PdS2F2 [P-1] by PBEsol+DMFT => largest lasting moment of a d shell in the paramagnet 0.012 μB, largest instantaneous moment of a d shell 1.082 μB
CuWS₄ [P2/c, no. 13], pressurized to 2 GPa by PBEsol+DMFT => largest lasting moment of a d shell in the paramagnet 0.025 μB, largest instantaneous moment of a d shell 0.501 μB, mass enhancement of the quasiparticles 1.009
WMn₂InB₄ [Pmmm, no. 47] by PBEsol+DMFT => largest lasting moment of a d shell in the paramagnet 1.044 μB, largest instantaneous moment of a d shell 2.144 μB, mass enhancement of the quasiparticles 2.398
Fe₃CoMnNi [P4mm, no. 99] by PBEsol+DMFT => largest lasting moment of a d shell in the paramagnet 2.337 μB, largest instantaneous moment of a d shell 2.631 μB
ScPt2Ni [I4/mmm] by PBEsol+DMFT => largest lasting moment of a d shell in the paramagnet 0.458 μB, largest instantaneous moment of a d shell 1.022 μB, mass enhancement of the quasiparticles 2.108
RhSn₄ [P3₁21, no. 152] by PBEsol+DMFT => largest lasting moment of a d shell in the paramagnet 0.027 μB, largest instantaneous moment of a d shell 1.150 μB, mass enhancement of the quasiparticles 1.020
Fe₂Pt₅Ni₃ [C2/m, no. 12] by PBEsol+DMFT => largest lasting moment of a d shell in the paramagnet 2.651 μB, largest instantaneous moment of a d shell 2.854 μB
Ag₂Li₂TiS₄ [I-42m, no. 121] by PBEsol+DMFT => largest lasting moment of a d shell in the paramagnet 0.000 μB, largest instantaneous moment of a d shell 1.518 μB
Zr3Co2Ga3 [P-62m], +2.25% shear strain between [1-100] and [0001] by PBEsol+DMFT => largest lasting moment of a d shell in the paramagnet 0.127 μB, largest instantaneous moment of a d shell 1.430 μB, mass enhancement of the quasiparticles 1.146
WTiS₂Se₂ [P3m1, no. 156] by PBEsol+DMFT => largest lasting moment of a d shell in the paramagnet 0.062 μB, largest instantaneous moment of a d shell 1.484 μB, mass enhancement of the quasiparticles 1.079
ScTaRuIn [P4mm, no. 99] by PBEsol+DMFT => largest lasting moment of a d shell in the paramagnet 0.074 μB, largest instantaneous moment of a d shell 1.487 μB, mass enhancement of the quasiparticles 1.028
Mo₄Cr₃WMn₄Al₄ [P-43m, no. 215] by PBEsol+DMFT => largest lasting moment of a d shell in the paramagnet 1.107 μB, largest instantaneous moment of a d shell 2.266 μB, mass enhancement of the quasiparticles 1.984
Fe₄CoZn₅ [P4/mmm, no. 123] by PBEsol+DMFT => largest lasting moment of a d shell in the paramagnet 1.895 μB, largest instantaneous moment of a d shell 2.322 μB
Pd2Te [P63/mmc] by PBEsol+DMFT => largest lasting moment of a d shell in the paramagnet 0.029 μB, largest instantaneous moment of a d shell 0.709 μB, mass enhancement of the quasiparticles 1.042
Pb₄MnSe₄Te [I-4, no. 82] by PBEsol+DMFT => largest lasting moment of a d shell in the paramagnet 4.750 μB, largest instantaneous moment of a d shell 4.777 μB
Mn5Ga [Cmmm], +1% biaxial strain in the (001) plane by PBEsol+DMFT => largest lasting moment of a d shell in the paramagnet 2.832 μB, largest instantaneous moment of a d shell 3.163 μB
HfVSb [I4/mmm, no. 139], under biaxial strain of +0.5% in the (110) plane by PBEsol+DMFT => largest lasting moment of a d shell in the paramagnet 0.263 μB, largest instantaneous moment of a d shell 1.853 μB, mass enhancement of the quasiparticles 1.232
Mn₃AuN [P-4m2, no. 115], biaxially strained by +3% in the (110) plane, cell otherwise fixed by PBEsol+DMFT => largest lasting moment of a d shell in the paramagnet 3.737 μB, largest instantaneous moment of a d shell 3.868 μB
Co₂NiCu₃Sn₂ [Pm, no. 6], uniaxially strained by +0.5% along [001] by PBEsol+DMFT => largest lasting moment of a d shell in the paramagnet 0.617 μB, largest instantaneous moment of a d shell 1.491 μB, mass enhancement of the quasiparticles 1.745
Y₂Ru₃Li [R-3m, no. 166] by PBEsol+DMFT => largest lasting moment of a d shell in the paramagnet 0.247 μB, largest instantaneous moment of a d shell 1.553 μB, mass enhancement of the quasiparticles 1.269
distorted-rutile niobium dioxide [I4₁/a, no. 88] by PBEsol+DMFT => largest lasting moment of a d shell in the paramagnet 0.042 μB, largest instantaneous moment of a d shell 1.397 μB
RhGa [P2₁3, no. 198] by PBEsol+DMFT => largest lasting moment of a d shell in the paramagnet 0.064 μB, largest instantaneous moment of a d shell 1.180 μB, mass enhancement of the quasiparticles 1.107
YNi2Cd [P63/mmc] by PBEsol+DMFT => largest lasting moment of a d shell in the paramagnet 0.069 μB, largest instantaneous moment of a d shell 0.963 μB, mass enhancement of the quasiparticles 1.242
TaCoSi [Cmcm] by PBEsol+DMFT => largest lasting moment of a d shell in the paramagnet 0.117 μB, largest instantaneous moment of a d shell 1.386 μB, mass enhancement of the quasiparticles 1.180